{"formula": "tetragonal Cu1 Pt1", "sg": "I41/amd, no. 141", "case": "neutral V_Cu, simulation box of 32 atoms", "xc": "r2SCAN", "near-Fermi-level density of states (DOS, window half-width ≈ 0.4 eV) [states/eV per atom]": 0.844}
{"formula": "monoclinic Nb1 O12 Ti5", "sg": "C2/m, no. 12", "case": "neutral H_i, simulation box of 36 atoms", "xc": "GFN1-xTB (tight binding)", "near-Fermi-level density of states (DOS, window half-width ≈ 0.4 eV) [states/eV per atom]": 0.579}
{"formula": "orthorhombic Ba1 F6 Mg1 Pb1", "sg": "Cmcm, no. 63", "xc": "PBEsol", "remark": "doubtful: the cell and its end members may not have kept one structure", "mixing energy relative to Ba2MgF6 and Pb2MgF6 in the I4/mmm structure [meV/atom]": -17.85}
{"formula": "roquesite (copper indium disulfide)", "case": "B_In, on 1 of 8 sublattice sites", "xc": "r2SCANh", "calculated widest band gap in the vicinity of the Fermi level [eV]": 1.332, "calculated energy of the lowest unoccupied state relative to the highest occupied state [eV]": 1.332, "experiment": "undoped CuInS2 (I-42d): band gap = 1.55 eV (bulk)"}
{"formula": "orthorhombic Bi1 Li12 Sb3", "sg": "Imm2, no. 44", "xc": "PBEsol", "hole conductivity effective mass (directional harmonic mean) [m_e]": 0.379, "mixing energy relative to Li3Bi and Li3Sb in the P63/mmc structure [meV/atom]": 0.824}
{"formula": "Mn6FeGaN2", "sg": "Fm-3m", "case": "neutral Ga-on-Mn antisite, 40-atom cell", "xc": "PBEsol+DMFT", "largest screened d-shell local moment in the paramagnetic phase [μB]": 3.064, "max. d-shell μ_inst [μB]": 3.352}
{"formula": "tetragonal Mg1 O4 V2", "sg": "I41/amd, no. 141", "case": "Al_V, on 1 of 8 sublattice sites", "xc": "PBEsol", "near-Fermi-level density of states (DOS, window half-width ≈ 0.4 eV) [states/eV per atom]": 0.568, "degree of spin polarisation around E_F [%]": 0.99, "total spin moment m_s of the cell [μB]": 1.519, "largest local spin magnetic moment μ_spin [μB]": 1.464}
{"formula": "orthorhombic Nb1 Ru1 Ta1", "sg": "Fmm2, no. 42", "xc": "PBEsol", "isotropic shear modulus μ (Hill approximation) [GPa]": 66.48, "VRH Young's modulus [GPa]": 182.8, "mixing energy relative to Ta2Ru and Nb2Ru in the I4/mmm structure [meV/atom]": -2.261, "ν (Hill average)": 0.375, "longitudinal sound speed in the polycrystalline material [km/s]": 5.088, "S-wave velocity of the polycrystalline material [km/s]": 2.278}
{"formula": "Ag5Cu6Al", "sg": "Cm", "case": "neutral Ag-on-Cu antisite (site 1 of 6), 36-atom cell, from the pure elements", "xc": "r2SCAN", "defect formation energy [eV]": 0.36}
{"formula": "tetragonal silver gallium disulfide", "case": "vanadium substituting for Ag, on 1 of 8 sublattice sites", "xc": "PBEsol", "remark": "doubtful: the moment doesn't fit the electron count, so bands are partly filled on this k-mesh", "total spin moment m_s of the cell [μB]": 3.778, "largest local spin magnetic moment μ_spin [μB]": 2.490}
{"formula": "TaV2Ge2", "sg": "P4/mbm", "xc": "PBEsol", "near-Fermi-level density of states (DOS, window half-width ≈ 0.4 eV) [states/eV per atom]": 0.815}
{"formula": "rhombohedral Ca2 I6 Pb1", "sg": "R-3m, no. 166", "case": "neutral V_I (site 3 of 3), simulation box of 36 atoms", "xc": "r2SCAN+D3(BJ)", "average outward displacement of the defect's nearest neighbors [Å]": -0.215, "maximum host-atom displacement Δr_max [Å]": 0.293}